Computed values

| Compound | Symmetry | Method | Interband ε2 (3 eV) | Interband ε2 (5 eV) |
|---|---|---|---|---|
| ScNi2In | P63/mmc | r²SCAN | 13 | 6.5 |